Computed values

bare Si(001)-2×1 surface, reaction GeH4(g) → GeH3* + H* (dissociative adsorption) at the two atoms of one dimer (bare Si and bare Si), 2.36 nm² surface cell; RPBE//r2SCAN+rVV10 (remark: r2SCAN+rVV10 missed its lab check on barriers); activation barrier (from the adsorbed state) 0.34 eV; transition-state energy (relative to the separated reactants) 0.30 eV; reverse barrier 2.07 eV
a-SiO2 (4.1 F/nm²), etch step (*O)2SiF2 + HF(g) + H2O(g) → (*O)SiF3 + *OH + H2O(g) (HF breaking the Si-O back bond, with H2O as the proton's relay), fourfold-coordinated Si, initially 1.56/1.58 Å from its F neighbors and 1.60/1.61 Å from its O neighbors, 1.61 Å bond dissociates, 1.45 nm² simulation cell; HSE06-D3(BJ)//r2SCAN+rVV10 with a CCSD(T) cluster correction (remark: r2SCAN+rVV10 missed its lab check on barriers; one patch of a glass that a learned potential made; one site of one small amorphous model; the surface is metastable, as it has a lower form); activation barrier (from the adsorbed state) 0.45 eV; transition-state energy (relative to the separated reactants) -0.39 eV; reverse barrier (from the adsorbed products) 0.45 eV; overall barrier (largest rise from any state to a later one, desorption included) 0.54 eV
dimer-reconstructed (100) face of Si0.5Ge0.5 with OH bound to each dimer's silicon atom and H to its germanium partner, alternating sides along the row, etch step (*Ge)(*GeH)(*Si)Si(OH) + HF(g) + H2O(g) → (*Ge)(*GeH)SiF(OH) + *SiH + H2O(g) (HF breaking the Si-Si back bond, with H2O as the proton's relay), Si site with initial bond lengths Si–O 1.66 Å, Si–Si 2.36 Å, Si–Ge 2.40 and 2.47 Å, cleavage of the 2.36 Å bond, 1.22 nm² surface cell; RPBE//r2SCAN+rVV10 (remark: r2SCAN+rVV10 missed its lab check on barriers; one random arrangement of the alloy; other bonds change too); activation barrier (from the adsorbed state) 1.81 eV; transition-state energy (relative to the separated reactants) 1.20 eV; reverse barrier (from the adsorbed products) 1.68 eV